{"formula": "InCoF6", "sg": "R-3", "xc": "OFR2", "spin polarisation near the Fermi level [%]": -83.85, "maximum spin magnetic moment on a single atom [μB]": 3.125}